Calculations on an intermediate in the gas-phase ligand-exchange reaction Al(CH3)3 + BH3 → AlH(CH3)2 + BH2CH3 (singlet state, after bond formation but before bond cleavage) with r2SCAN-D4//ωB97X-D3(BJ) (remark: not checked against measurements) yield a ΔH_298 with respect to the isolated reactants of -150.2 kJ mol⁻¹.